DFT results

Compound  System  Method  Remark  Computed E_g [eV]
anatase-type TiO2  (112) film at +1% biaxial strain, space group C2/c  DD-PBE0 on r2SCAN+rVV10 geometries  not checked against measurements  3.5